DFT results

Task: estimate the TPSS result for Zr2Fe [I4/mmm].
Answer: density of states within about 0.4 eV of the Fermi energy 1.105 states/eV per atom, spin polarization near the Fermi level -3.67 % and highest spin magnetic moment among all atomic sites 1.244 Bohr magnetons